Computed values

ZrHfTi2O8 (C222) / DFT (LDA) (remark: doubtful: it includes the strain energy of another functional's geometry) / ΔE_mix vs. C222 ZrTi3O8 and C222 ZrHf3O8: 15.90 meV/atom
ZrHf2TiO8 (C222) / MACE-MPA-0 (machine-learned potential) / ΔE_mix vs. C222 ZrTi3O8 and C222 ZrHf3O8: 4.725 meV/atom